According to r2SCAN+rVV10, AlCr4Te8 (F-43m, #216) has a calculated band gap with SOC of 0.00 eV. At the r2SCAN+U level, Rb4AcNp3O12 (C2/m, #12) shows a calculated band gap with SOC of 1.37 eV.